{"compound": "HfPtSb", "space_group": "#62", "method": "r2SCAN meta-GGA", "cell volume per atom [Å3/atom]": 20.4}
{"compound": "Sc3Zr2Cu3", "space_group": "#71", "method": "r2SCAN meta-GGA", "cell volume per atom [Å3/atom]": 18.7}